| formula | case | functional | remark | size of its energy difference between the two domains [eV] |
|---|---|---|---|---|
| Ce dopant on the Hf site at the 180° (010) domain wall in orthorhombic Pca2_1 Hf₀.₅Zr₀.₅O₂ | tetragonal motif maintained, polar layers lined up, layer-by-layer cation alternation along the c axis, 0 charge state, defect at x = 0, y = 0, z = 0 of the nonpolar parent cell, 1 defect per 53 Å² of domain wall | r2SCAN+rVV10 | not checked against measurements | 0.000 |
| Ba on the Al site at the 180° domain boundary on the (11-20) plane in wurtzite AlN | IDB in the armchair configuration, defect charge q = -1, DW area of 107 Å² per defect | r2SCAN+rVV10 | not checked against measurements; uncorrected for its images' field, which can attract the wall | 0.000 |
| Y dopant on the Hf site at the 180° (010) domain wall in orthorhombic Pca2_1 HfO₂ | in-register polar layers, tetragonal pattern unchanged, biaxial strain -2% in the plane normal to the polar axis, defect charge -1, non-polar parent-cell position (0, 0, 0), 1 defect/52 Å² of wall | r2SCAN on r2SCAN+rVV10 geometries | not checked against measurements; uncorrected for its images' field, which can attract the wall | 0.001 |